Computed values

When a pair made of a H interstitial defect and B replacing Mg (Hᵢ–B_Mg) in rock-salt magnesium oxide (charge +1, spin 1/2, about Cs symmetry, nucleus: Mg with 6 O at 2.03 to 2.12 Å and 1 B at 2.52 Å, 2.52 Å from the atom with the most spin, mean of 2 alike) is calculated with PBEsol on HSE06 geometries (remark: this charge is never the stable one), the ²⁵Mg nuclear quadrupole coupling constant is -0.62 MHz and the local spin population from Voronoi analysis is 0.004 electrons.